PBEsol predicts that Ca3Cd2Cu2As4 (P-3m1) (remark: without LO-TO splitting) has a highest zone-center phonon frequency of 237 cm⁻¹.